First-principles data

Calculations on F6Ga3O6RbSe2 (P6_3mc, #186) with HSE06 yield a theoretical least direct gap of 6.99 eV and a theoretical band gap with spin-orbit coupling of 6.94 eV.
Calculations on Ag5AuPd6 (C2/m, #12) with r²SCAN yield an interband ε2 (0.5 eV) of 27, an interband ε2 (0.75 eV) of 26, an interband ε2 (1 eV) of 25, an interband ε2 (1.25 eV) of 22, an interband ε2 (1.5 eV) of 19 and an interband ε2 (2 eV) of 15.
Calculations on LaIr2Ge2 (I4/mmm) with r²SCAN yield a resistivity times mean free path along worst axis of 30.7 ×10⁻¹⁶ Ω m².
With r2SCAN+SOC, we obtain for AgNb3O8 (P21/c) a valence spin splitting of 0.00 meV, a valence spin splitting coefficient α of 0.00 eV Å, a conduction spin splitting of 0.00 meV and a conduction spin splitting coefficient α of 0.00 eV Å.
With r²SCAN, we obtain for AuIn2La8 (C2/m, #12) a shear modulus of 14.5 GPa, a Young's modulus of 38.8 GPa, a Poisson ratio of 0.33, a density of 7.10 g/cm³, a hydrostatic bulk modulus of 37.8 GPa and a universal anisotropy index of 0.86.
With r²SCAN, we obtain for B2N3Rh2Y3 (I4/mmm, #139) an electrons per atom (filled shells, Y 4d) of 1.5, a band centre from the Fermi level (filled shells, Y 4d) of -3.59 eV, an electrons per atom (filled shells, Rh 4d) of 8.2, a band centre from the Fermi level (filled shells, Rh 4d) of -3.21 eV, an electrons per atom (filled shells, B 2p) of 2.1 and a band centre from the Fermi level (filled shells, B 2p) of -4.66 eV.
Calculations on NdBi(PO4)2 (I-4m2) with r²SCAN yield a mean electron effective mass of 1.40 electron masses.
With r²SCAN, we obtain for GeMgNa2O4 (Pc, #7) an electron density of states mass of 0.41 m_e, an effective density of conduction states at 300 K of 6.7e+18 per cm³, a distance to the next conduction band of 3.10 eV, a hole mass of 8.0 m_e, a hole density of states mass of 9.0 m_e and an effective density of valence states at 300 K of 6.8e+20 per cm³.
With r2SCAN+rVV10, we obtain for Bi3K3S8Zr (R-3m, #166) a mean Bader basin volume (K) of 21.3 Å³, a mean Bader basin volume (Bi) of 21.9 Å³, a mean Bader basin volume (Zr) of 12.8 Å³ and a mean Bader basin volume (S) of 32.3 Å³.
With r2SCAN+rVV10, we obtain for Ba2P2Se6 (P2_1/c, #14) an electron density of states mass of 2.6 m_e, an effective density of conduction states at 300 K of 1.1e+20 per cm³, a distance to the next conduction band of 0.00 eV, a hole mass of 1.6 m_e, a hole density of states mass of 3.3 m_e and an effective density of valence states at 300 K of 1.5e+20 per cm³.
Calculations on Ba2Rh3PdBi4 (P-4m2) with r2SCAN+rVV10 yield an absorption of a small sphere in water (400 to 700 nm) of 25 μm²/μm³ and an absorption of a small sphere in water (700 to 1350 nm) of 7.9 μm²/μm³.
Calculations on CuO2Ti4 (Cmcm, #63) with r²SCAN yield a bulk modulus of 193 GPa.
Calculations on Nd3O6Sc (R-3, #148) with r²SCAN yield a formation energy of -3.68 eV per atom.
Calculations on AmEuO6Sr2 (P2_1/c, #14) with r²SCAN yield an electrons per atom (filled shells, Eu 5d) of 1.2, a band centre from the valence band top (filled shells, Eu 5d) of -3.00 eV, an electrons per atom (filled shells, Eu 4f) of 6.2, a band centre from the valence band top (filled shells, Eu 4f) of -1.08 eV, an electrons per atom (filled shells, Am 6d) of 1.5 and a band centre from the valence band top (filled shells, Am 6d) of -3.37 eV.
Calculations on Co5La12Pt (C2/m, #12) with r2SCAN+rVV10 yield a nearest neighbours (La–Co) of 2.73 Å and a nearest neighbours (La–Pt) of 2.91 Å.
With r²SCAN, we obtain for CaLaNi2Pt6B2 (Cmmm) a hydrostatic bulk modulus of 174 GPa.
With r²SCAN, we obtain for SmZnTl (P63/mmc) a wavelength (dip in reflectance) of 510 nm and a reflectance (dip in reflectance) of 44 %.
Calculations on HfMnSe3 (Ama2, #40) with r2SCAN+rVV10 yield a sizes of spin moments (with spin-orbit coupling, Mn) of 4.23 μB.
Calculations on MnPtZn (P-62m, #189) with r²SCAN yield a volume of 14.8 Å³ per atom.
Calculations on CaO4Re (Pbcn, #60) with HSE06 yield a theoretical least direct gap of 1.63 eV.
Calculations on AuSb2Te (R-3m) with r2SCAN+rVV10 yield a colour CIELAB (L*) of 94, a colour CIELAB (a*) of 1, a colour CIELAB (b*) of 1 and a colour CIELAB (C*) of 1.
With r²SCAN, we obtain for Al3CaPd4 (R-3m, #166) a unscreened plasma energy of free electrons of 5.82 eV, a least unscreened plasma energy over polarisations of 4.95 eV, a lowest plasmon of 14.43 eV, a plasmonic quality −ε1/ε2 at 633 nm of 0.75, a sunlight absorbed by an opaque piece of 30 % and a daylight through a 10 nm film of 39 %.
Calculations on CdCu2O4 (I4_1/a, #88) with r²SCAN yield a bulk modulus of 149 GPa.
With r²SCAN, we obtain for Ba2Ca3Zn2 (Cmmm) an absorption of a small sphere in water (400 to 700 nm) of 44 μm²/μm³ and an absorption of a small sphere in water (700 to 1350 nm) of 6.2 μm²/μm³.
With r²SCAN, we obtain for Co4SnTi3 (P4/mmm, #123) a reflectance (450 nm) of 55 %, a reflectance (550 nm) of 55 %, a reflectance (633 nm) of 54 % and a reflectance (650 nm) of 53 %.
With r2SCAN+rVV10, we obtain for Cs2PbBrCl3 (I4mm) a volume of 39.3 Å³ per atom.
Calculations on Cl9Rb3Ru2 (P6_3/mmc, #194) with r2SCAN+rVV10 shifted to the HSE06 gap yield a theoretical onset above band gap of 0.14 eV, an onset of direct absorption at 10 per μm of 1.99 eV, a direct absorption at 589 nm of 2.7 per μm and an efficiency of an ideal solar cell 0.5 μm thick by direct absorption of 13.6 %.
Calculations on Gd3I3Si (I4_132, #214) with r2SCAN+rVV10 yield an elastic constant (C11) of 88.8 GPa, an elastic constant (C12) of 10.8 GPa and an elastic constant (C44) of 18.1 GPa.
Calculations on BaSrAl4O8 (P-31m) with r2SCAN shifted to the HSE06 gap yield an onset of direct absorption at 1 per μm of 6.79 eV, a theoretical onset above band gap of 0.60 eV, an onset of direct absorption at 10 per μm of 7.37 eV, a direct absorption at 589 nm of 0.00 per μm and an efficiency of an ideal solar cell 0.5 μm thick by direct absorption of 0.0 %.
Calculations on Ba4GeP4 (P-43n, #218) with r2SCAN+rVV10 yield a distance to the next valence band of 0.00 eV.
Calculations on Br8In3MgNa3 (R-3m, #166) with r2SCAN+SOC yield a valence spin splitting of 0.00 meV, a valence spin splitting coefficient α of 0.00 eV Å, a conduction spin splitting of 0.00 meV and a conduction spin splitting coefficient α of 0.00 eV Å.
Calculations on CsF5LaNa (C2/c, #15) with r²SCAN yield an electrons per atom (filled shells, F 2p) of 5.7 and a band centre from the valence band top (filled shells, F 2p) of -0.74 eV.